We ran r²SCAN+D3(BJ) on VWNb2S8 (Pmm2) (remark: doubtful) and found that its magnetic moment is 0.20 μB/atom. When Pd2Ni3Co (P3m1) (lattice parameters set to CoNi3Cu2 values) is calculated with PBEsol, the magnetic moment is 0.65 μB/atom. When VNiCo4S8 (R3m) ((0001)-plane biaxial strain: +3%) is calculated with r²SCAN+rVV10, the magnetic moment is 0.21 μB/atom. When NiPtRhFe (Pmmm) is calculated with LDA+SOC, the magnetic moment is 1.11 μB/atom. We ran r2SCAN on PrAgAl3 (I4mm) (-0.75% biaxial strain in the (100) plane) and found that its magnetic moment is 0.48 μB/atom. We ran PBEsol+SOC on VTiHfTe6 (P3m1) ((0001)-plane biaxial strain: +1.6%) and found that its magnetic moment is 0.14 μB/atom. When SnMn (C2/m) is calculated with AM05, the magnetic moment is 1.50 μB/atom. When CuMn5Ge2 (Amm2) (uniaxial [010] strain of -2%) is calculated with r2SCAN, the magnetic moment is 2.19 μB/atom. When CrCoPt6 (P4mm) (-1% biaxial strain in the (001) plane) is calculated with r2SCAN, the magnetic moment is 0.00 μB/atom. We ran PBEsol+SOC on Ni7FeB4 (Cmm2) (+3% shear deformation between [001] and [010]) and found that its magnetic moment is 0.15 μB/atom. We ran r2SCAN on RhLa2CaO6 (R-3) ((0001)-plane biaxial strain: -0.75%) and found that its magnetic moment is 0.10 μB/atom. When ZrNiGeAs (P4/nmm) is calculated with vdW-DF-C09, the magnetic moment is 0.04 μB/atom. When CoNb2 (P-3m1) ((0001)-plane biaxial strain: -3%) is calculated with r2SCAN, the magnetic moment is 0.41 μB/atom. When Pt9MnNb2 (P4/mmm) is calculated with PBEsol, the magnetic moment is 0.42 μB/atom. When NbCrBa2O6 (Fm-3m) is calculated with HSE06 (remark: not the ground state), the magnetic moment is 0.30 μB/atom. We ran HSE06 on Pb2MnNSb (P4/mmm) (on the lattice of Pb2CaNSb) and found that its magnetic moment is 1.02 μB/atom. When VTiMnO4 (Cm) is calculated with PBEsol, the magnetic moment is 0.38 μB/atom. When Zr4MnPdP2 (Pm) is calculated with PBEsol, the magnetic moment is 0.21 μB/atom. We ran HSE06 on Mn2MgSSe2 (Imm2) (remark: not the ground state) and found that its magnetic moment is 1.67 μB/atom. When RuW (Pm-3m) is calculated with r2SCAN, the magnetic moment is 0.57 μB/atom. When GaCr (Fd-3m) (lattice parameters set to CrAl values) is calculated with PBEsol, the magnetic moment is 0.00 μB/atom. We ran PBEsol+SOC on PtRhCr2 (Cmmm) (lattice parameters set to V2RhPt values) and found that its magnetic moment is 0.27 μB/atom. We ran PBEsol on Au3AgNi8 (P-6m2) and found that its magnetic moment is 0.28 μB/atom. When Fe2O (P-3m1) is calculated with PBEsol, the magnetic moment is 2.17 μB/atom.